Simulation summary

α-diplatinum silicide, Bi_Pt, 1-in-32 replacement; HISS; density of states within about 0.4 eV of the Fermi level: 0.221 states/eV per atom
Sc₂InC in R3̄m, #166; DFT (LDA); density of states within about 0.4 eV of the Fermi level: 0.582 states/eV per atom
ZrPt₆Cu in P4/mmm, #123; HISS; density of states within about 0.4 eV of the Fermi level: 0.569 states/eV per atom
SrMg₂Cu₂Sn₂ in R3̄m, #166, Ag_Mg, 1-in-8 replacement; DFT (LDA); density of states within about 0.4 eV of the Fermi level: 0.234 states/eV per atom
Hf2ZrC3 in P-3m1; HISS; density of states within about 0.4 eV of the Fermi level: 0.094 states/eV per atom
TaNbW₄ in P3̄m1, #164, Ti_Ta, 1-in-6 replacement; DFT (PBEsol); density of states within about 0.4 eV of the Fermi level: 0.525 states/eV per atom
UFe2P2 in I4/mmm, Co substituting for Fe, 1 in 10; DFT (PBEsol); density of states within about 0.4 eV of the Fermi level: 1.484 states/eV per atom; spin polarisation near the Fermi level: 15.29 %; net spin moment of the cell: 2.124 μB; largest spin moment on one atom: 0.458 μB
Ti₆PdSn in Pm3̄, #200, W_Ti, 1-in-24 replacement; DFT (r2SCAN); density of states within about 0.4 eV of the Fermi level: 1.043 states/eV per atom
Ti₂O₃ (titanium(III) oxide) in Immm, #71, P_O (site 1 of 2), 1-in-27 replacement; HISS (remark: doubtful: the cell isn't fully relaxed); density of states within about 0.4 eV of the Fermi level: 0.068 states/eV per atom
FeSi in Pm-3m; DFT (LDA); density of states within about 0.4 eV of the Fermi level: 0.490 states/eV per atom
SrLa5Au6 in C2/m; DFT (r2SCAN); density of states within about 0.4 eV of the Fermi level: 0.758 states/eV per atom
Sr₃LaTaAl₃O₁₂ in Amm2, #38, neutral V_Al (site 2 of 2), 40-site supercell; HISS; density of states within about 0.4 eV of the Fermi level: 0.363 states/eV per atom
Cu₂PSe₄ in I4̄2m, #121, S_Se, 1-in-20 replacement; DFT (r2SCAN); density of states within about 0.4 eV of the Fermi level: 0.656 states/eV per atom
HfTaPt₂Si₂ in Pmn2₁, #31; DFT (r2SCAN); density of states within about 0.4 eV of the Fermi level: 0.430 states/eV per atom; energy of mixing from HfPtSi and TaPtSi in the Pnma structure: 9.721 meV/atom
Sc₄TiIr₅ in P4/mmm, #123, substitutional vanadium on the Ti site, 1-in-4 replacement; DFT (PBEsol); density of states within about 0.4 eV of the Fermi level: 0.493 states/eV per atom; spin polarisation near the Fermi level: 8.89 %; net spin moment of the cell: 1.373 μB; largest spin moment on one atom: 0.903 μB
Zr₂RuGe₂ in P4/mbm, #127, neutral Ruᵢ, 30-site supercell; hybrid DFT (HSE06); density of states within about 0.4 eV of the Fermi level: 0.290 states/eV per atom